[r²SCAN+D3(BJ)-ATM] BaO2 [Cmce, no. 64], neutral Ba vacancy defect (site 1 of 2), calculated in a cell of 24 atoms: total spin magnetic moment of the cell = 2 Bohr magnetons, maximum spin magnetic moment on a single atom = 0.290 Bohr magnetons
[HSE06] ordered AlP0.6As0.2Sb0.2 [R3m, no. 160], substitutional Ge on the P site (site 2 of 3), substitution level 1/12: calculated gap between the highest occupied and lowest unoccupied levels = 0.000 eV
[PET-OMat-S (machine-learned potential)] HfTiNb2Ge2 [I4mm]: enthalpy of formation = -0.55 eV/atom
[r²SCAN] Ta5Nb6Pd [Immm, no. 71]: lattice parameter a = 4.713 angstrom, cell length b = 6.558 angstrom, length of lattice vector c = 13.77 angstrom, mass density = 12.24 g/cm^3, average nearest-neighbor distance ⟨dNN⟩ = 2.802 angstrom, smallest interatomic separation = 2.794 angstrom
[HSE06] GeSiCSn [Pmm2, no. 25], (0 1 0) facet, thickness t = 9.4 Å: N(E) within ~0.2 eV of EF = 0.266 states/eV per atom
[PBEsol] CsGaP [Immm, no. 71]: volume = 31.6 Å³/atom
[r²SCAN+rVV10] MnGaGe [P4/nmm, no. 129], substitutional Pb on the Ga site, substitution level 1/8: N(E) within ~0.4 eV of EF = 0.444 states/eV per atom, spin polarisation near the Fermi level = -27.09 %, maximum spin magnetic moment on a single atom = 3.532 Bohr magnetons
[r²SCAN] KMnVF6 [P312, no. 149], (11-20) facet, thickness t = 10.9 Å: net magnetization = 0.78 μB per atom
[BEEF-vdW] HfTi3Mn2 [P4/mmm]: N(E) within ~0.4 eV of EF = 1.299 states/eV per atom
[PBEsol] MoPd2Si3 [Pmc2_1, no. 26]: enthalpy of formation = -0.60 eV/atom
[BEEF-vdW] YAuBi2 [P4/mmm, no. 123], substitutional Sn on the Bi site, substitution level 1/16 (remark: doubtful: it includes the strain energy of another functional's geometry): energy of substitution = -0.14 eV
[r²SCAN+SOC] Mg2Hf2Zr [I4/mmm, no. 139]: N(E) within ~0.4 eV of EF = 0.707 states/eV per atom
[rev-vdW-DF2] ordered GeSe0.5Te0.5 [Pmc2_1, no. 26], nanosheet, 1 layer thick: ionization energy = 4.46 eV
[LDA] ReO3-type ScF3, substitutional Pb on the Sc site, substitution level 1/8: total spin magnetic moment of the cell = 0.926 Bohr magnetons, maximum spin magnetic moment on a single atom = 0.613 Bohr magnetons
[LAK] HfTiSb [P4/nmm, no. 129], neutral Hf vacancy defect, calculated in a cell of 24 atoms: N(E) within ~0.4 eV of EF = 0.662 states/eV per atom
[r²SCAN] Ca3Ga4Al2 [C2/m], neutral C interstitial, 27-atom cell, from the pure elements: energy of formation = 1.62 eV